Calculated properties

CrB₄ (Immm, no. 71), N replacing B, 1 in 24 | DFT (r2SCAN) | substitution energy E_sub 2.53 eV